Simulation summary

Q: What does ωB97M-V/SMD//B3LYP-D4 give for GeH(GeH3)(SiH3)-GeH3 as a SiGe cluster model, Ge-Ge bond oxidized by CH3CO3H(aq) (single-step oxidation in 1 M etchant, 3 extra water molecules treated explicitly) (remark: this method missed its lab check; probably too high, as this functional overestimates saddles with a long O-O bond)?
A: The G_TS − G_reactants (separated reactants) for making 2 Ge-O bonds, breaking Ge-Ge and O-O and transferring H, at 25 °C is 150.9 kJ mol⁻¹.

Q: What does PBE0-D3(BJ)/SMD//B3LYP-D4 give for the water-only wet etch step on an oxidized Zr nitride surface (cluster Zr(OH)3-NHZr(OH)3, Zr-N bond hydrolyzed) (extra explicit H2O: 3, medium: pure water, reaction: hydrolysis) (remark: this method missed its lab check; no saddle was found, so a constrained structure stands in for it; includes the metal's uptake of water; the metal may hold too few waters; forms with a further bridge, which can be much lower, were left out)?
A: The activation free energy ΔG‡ for breaking the Zr-N bond at 25 °C (referenced to infinitely separated reactants) is -73.3 kJ mol⁻¹.

Q: What does ωB97M-V/C-PCM//B3LYP-D4 give for the Ge–H bond of the Ge cluster GeH2(GeH3)–H oxidized by aqueous H2O2 in the presence of HF (1 mol dm⁻³ preassociated etchant, 3 further water molecules treated explicitly, oxidation in one elementary step) (remark: this method missed its lab check; probably too high, as this functional overestimates saddles with a long O-O bond)?
A: The G_TS − G_reactants (separated reactants) for forming Ge-O and H-O, breaking Ge-H and O-O and transferring H, at 25 °C is 167.0 kJ mol⁻¹.

Q: What does ωB97M-V/C-PCM//B3LYP-D4 give for the aqueous oxidation of the Si-H bond of SiH-H on an edge of a ten-atom cage cut from silicon and capped with H, as on a (100) face (a cluster model of silicon) by H2SO5 (1 mol dm⁻³ preassociated etchant, 3 further water molecules treated explicitly, oxidation in one elementary step) (remark: this method missed its lab check; probably too high, as this functional overestimates saddles with a long O-O bond)?
A: The G_TS − G_reactants (separated reactants) for forming Si-O and H-O, breaking Si-H and O-O and transferring H, at 25 °C is 152.1 kJ mol⁻¹.

Q: What does ωB97M-V/C-PCM//B3LYP-D4 give for the aqueous cleavage of the Nb-N bond of NbO(OH)2-NHNbO(OH)2 (a cluster model of the oxidised surface of a nitride of Nb) by OH⁻ (3 further explicit waters, etchant at 1 mol/L, hydrolysis) (remark: this method missed its lab check; includes the metal's uptake of water; the metal may hold too few waters; forms with a further bridge, which can be much lower, were left out)?
A: The activation free energy ΔG‡ for breaking the Nb-N bond at 25 °C (referenced to infinitely separated reactants) is -131.9 kJ mol⁻¹ and the free energy of the product complex with respect to the isolated reactants at 25 °C is -196.9 kJ mol⁻¹.

Task: estimate the PBE0-D3(BJ)/SMD//B3LYP-D4 result for the aqueous-phase hydrolysis of the Ta-O linkage by water in the TaO(OH)2-OTaO(OH)2 cluster representing Ta2O5 (1 extra explicit H2O, pure water with no added etchant, hydrolytic mechanism) (remark: this method missed its lab check; in ωB97M-V/SMD it lies below a neighboring minimum, so is no barrier from that side; includes the metal's uptake of water; the metal may hold too few waters; forms with a further bridge, which can be much lower, were left out).
Answer: activation free energy ΔG‡ for breaking the Ta-O bond at 25 °C (referenced to infinitely separated reactants) 15.0 kJ mol⁻¹

Task: estimate the ωB97M-V/SMD//B3LYP-D4 result for GeH3-H Ge-H oxidation by H2O2 with HF, aqueous (1 mol dm⁻³ preassociated etchant, 3 further water molecules treated explicitly, oxidation in one elementary step) (remark: this method missed its lab check; probably too high, as this functional overestimates saddles with a long O-O bond).
Answer: ΔG‡ relative to separated reactants (Ge-O and H-O forming, Ge-H and O-O breaking, 25 °C) 154.2 kJ mol⁻¹

Task: estimate the r2SCAN-D4/SMD//B3LYP-D4 result for Si(CH3)3–OSiH3 + H3PO4·H3O⁺ (aqueous Si–O cleavage, low-k OSG cluster model) (extra explicit H2O: 3, etchant: 1 mol/L, preassociated, pathway: direct, no adduct) (remark: this method missed its lab check).
Answer: Gibbs free energy of the transition state (Si–O formation, Si–O cleavage and 2 H transfers) relative to the separated reactants at 25 °C 101.0 kJ mol⁻¹ and free energy of the product complex with respect to the isolated reactants at 25 °C 25.8 kJ mol⁻¹